DFT results

TASK run on chalcopyrite ZnSnP2 (space group I-42d) finished: calculated difference between the minimum direct gap and the fundamental gap with the TASK functional = 0.00 eV
TASK run on chalcopyrite SnCdP2 (space group I-42d) finished: calculated difference between the minimum direct gap and the fundamental gap with the TASK functional = 0.00 eV
TASK run on Zr2BaO5 (space group Cmcm) finished: calculated difference between the minimum direct gap and the fundamental gap with the TASK functional = 0.00 eV
TASK run on GaZn2CuTe4 (space group I-42m) finished: calculated difference between the minimum direct gap and the fundamental gap with the TASK functional = 0.10 eV
TASK run on SiPN3 (space group P21) finished: calculated difference between the minimum direct gap and the fundamental gap with the TASK functional = 0.10 eV
TASK run on CuPN2 (space group I-42d) finished: calculated difference between the minimum direct gap and the fundamental gap with the TASK functional = 0.23 eV
TASK run on Li2SrSiO4 (space group I-42m) finished: calculated difference between the minimum direct gap and the fundamental gap with the TASK functional = 0.43 eV
TASK run on WNa2O4 (space group Fd-3m) finished: calculated difference between the minimum direct gap and the fundamental gap with the TASK functional = 0.01 eV